Calculated properties

1. tetragonal PTO (P4mm), Ru<sub>Ti</sub> center, in the growth that favours it most, with chemical potentials relative to the elements of 0 eV for Ru and -6.58 eV for Ti: r2SCAN with HSE06 band edges (remark: not checked against measurements) defect formation energy of the -4 charge state for E<sub>F</sub> at the valence band edge 12.09 eV, formation energy with the Fermi level at midgap 0.85 eV
2. the gas-phase protolysis AlH(CH3)2 + CH3OH → AlH(CH3O)(CH3) + CH4: ωB97M-V//ωB97X-D3(BJ) ΔH<sub>r</sub>(T = 298 K) -145.0 kJ mol⁻¹, ΔG<sub>r</sub> at 1 bar and 100 °C -134.4 kJ mol⁻¹, ΔG<sub>r</sub> at 1 bar and 200 °C -131.5 kJ mol⁻¹, ΔG<sub>r</sub> at 1 bar and 300 °C -128.5 kJ mol⁻¹, ΔG<sub>r</sub> at 1 bar and 400 °C -125.4 kJ mol⁻¹
3. monoclinic Hf<sub>0.5</sub>Zr<sub>0.5</sub>O<sub>2</sub>, space group P21/c, with Si substituted on 6.25% of the cation sublattice, clamped to the polar phase's (001) plane at +2% biaxial strain, in its own lowest orientation, one quasi-random Hf15Zr15Si2O64 cell: r2SCAN+rVV10 mass density 7.640 g cm⁻³, effective polar phonon wavenumber 348 cm-1
4. antipolar o-Hf<sub>0.5</sub>Zr<sub>0.5</sub>O<sub>2</sub> (Pbca) with uncompensated V_O on 1.56% of O sites, stress-free, one quasi-random Hf16Zr16O63 cell: r2SCAN (remark: not checked against measurements) calculated band gap (counting any defect levels) 1.77 eV
5. aqueous oxidation of the Si-Si bond of SiH(GeH3)2-SiH3 (a cluster model of SiGe) by peracetic acid, 3 further explicit waters, etchant at 1 mol/L, one-step oxidation: ωB97M-V/SMD//B3LYP-D4 (remark: this method missed its lab check; the change with temperature is unreliable) largest free energy barrier at 80 °C measured from the reactants or any preceding minimum 125.8 kJ mol⁻¹, common logarithm of the transition-state theory (TST) rate per bond per second in 1 molar etchant at 80 °C -5.7
6. clean Mo(110), surface Mo atom (bonded to 10 Mo, and to C and Zn of the adsorbate; 0.2 Å above the adsorbate-free surface's top heavy atom) beside intact adsorbed ZnEt2, coverage 0.89 per nm²: PBEsol ΔSCF on r2SCAN+rVV10 geometries (remark: its lab check passed, but had no case like this; at best metastable, as a reacted form is lower) Fermi-referenced Mo 3d5/2 XPS binding energy calibrated to a single measured peak 227.73 eV, Mo 3d5/2 relative binding energy (substrate line set to zero) -0.16 eV
7. amorphous InGaZnO4 of low density (5.53 g/cm³), Ga atom (bonded to 4 O at 1.82 to 1.87 Å) (the lower in coupling of 2 such), defect-free, quenched sample 2: LAK on r2SCAN geometries (remark: such values missed their lab check; a learned potential made the glass; the sign means little, as η is near 1) nuclear quadrupole coupling constant C_Q of ⁷¹Ga -18.5 MHz
8. amorphous In-Zn oxide (In:Zn = 2:1), Zn atom (bonded to 4 O at 1.87 to 2.06 Å), defect-free, quenched sample 1: r2SCAN (remark: such values missed their lab check; a learned potential made the glass) ⁶⁷Zn quadrupolar coupling constant C_Q -26.5 MHz, EFG asymmetry parameter η 0.39
9. oxygen vacancy in 1:3:2 amorphous In-Ga-Zn oxide (In:Ga:Zn cation ratio), 168-atom sample no. 7, Fermi level at the conduction band minimum, against ½O2: HISS (remark: a learned potential made the glass; not checked against measurements) E<sub>f</sub> at the most stable site (q = +2) 4.32 eV, E<sub>f</sub> at the most stable site (q = 0) 2.74 eV
10. R3m-structured InGaZnO<sub>4</sub> with 7.7×10²⁰ Ti atoms per cubic centimeter in place of 6.25% of its Zn atoms, crystal with Ga and Zn in separate layers, periodic array of neutral dopants, at the undoped r2SCAN lattice, no spin-orbit coupling: TASK on r2SCAN geometries (remark: the same calculation in HSE06 missed its lab check) calculated band gap change of the undoped host at the same electron concentration in a jellium background -0.039 eV, absorption-edge upshift ΔE (undoped host + jellium, same electron concentration n) 1.337 eV, optical mass of the pristine host at the same free-electron density with compensating jellium 0.503 m_0, intraband plasma frequency of the pure host at equal electron doping with a homogeneous neutralizing background 2.05 eV
11. LaF3(0001), ligand transfer F* + TiCl4 → Cl* + TiFCl3, which hands Cl to a top La atom (originally bonded to 9 F), 1.33 nm² cell: ωB97M-V//r2SCAN+rVV10 (remark: r2SCAN+rVV10 missed its lab check on barriers; a higher saddle may lie on the way; other bonds change too; the saddle may be that of another motion) intrinsic activation energy (relative to the adsorbed reactant) 0.41 eV, E<sub>TS</sub> − E<sub>separated</sub> reactants -0.93 eV, reverse activation energy from the adsorbed products 0.83 eV, effective barrier including desorption, defined as the largest rise from any state to a later state 1.29 eV
12. decomposition of adsorbed CCHCC to adsorbed CHC and adsorbed C2 on the Co(0001) surface: optB88-vdW//rev-vdW-DF2 (remark: not checked against measurements) ΔE of reaction with adsorbates at infinite separation 0.24 eV
13. (100)-oriented Si<sub>0.5</sub>Ge<sub>0.5</sub> with a 2×1 surface whose dimer atoms each carry one H, etch step (*Si)SiH3 + *Ge-H → *Si + *Ge + SiH4(g) (SiH4 leaving, with a neighbour's H; once the site has reacted with 2 H2), at the Si that starts bonded to H at 1.48, H at 1.48, H at 1.49 and Si at 2.35 Å, whose 2.35 Å bond breaks, 1.22 nm² cell: RPBE//r2SCAN+rVV10 (remark: r2SCAN+rVV10 missed its lab check on barriers; one random arrangement of the alloy) activation energy E<sub>a</sub> 1.31 eV
14. SiF<sub>4</sub> adsorbed on α-cristobalite SiO<sub>2</sub>(101) with a mixed termination of 2.4 trimethylsiloxy and 2.4 OH nm⁻², coverage 0.61 per nm², reacted: split into SiCH3F3 (with CH3 from the surface, unbound) and F (on Si), 1 Si-F bond opened: ωB97M-V//r2SCAN+rVV10 (remark: not checked against measurements; one of several forms of this termination; other products may be lower) energy of reactive adsorption from the gas phase, negative for exothermic adsorption -0.93 eV
15. NH<sub>2</sub>/NH-terminated β-Si<sub>3</sub>N<sub>4</sub>(0001) with 6.0 NH<sub>2</sub> nm⁻² and 6.0 NH nm⁻², O atom (in C4H10AlO; bonded to C and Al; accepting 3 H bonds from N) of the adsorbed product of the step N-H* + AlMe2(OiPr) → N-AlMe(OiPr)* + CH4, coverage 0.67 per nm²: PBEsol ΔSCF on r2SCAN+rVV10 geometries (remark: not checked against measurements; the product may have lower forms) BE(O 1s) − BE(O 1s of O bonded to C and Al in AlMe2(OiPr) gas) -2.03 eV
16. hexagonal YPdAl (P-62m), r2SCAN structure: LAK ρλ along the a axis at constant λ 18.5 ×10⁻¹⁶ Ω m², ρλ along the c axis at constant λ 8.11 ×10⁻¹⁶ Ω m², resistivity × mean free path (constant MFP, based on direction-averaged conductivity) 13.0 ×10⁻¹⁶ Ω m²